tetragonal Sr2SbBr in P4/mmm was studied in SOGGA, where its lowest optical-branch frequency at the BZ center (negative for an imaginary mode) equals 44.38 cm⁻¹.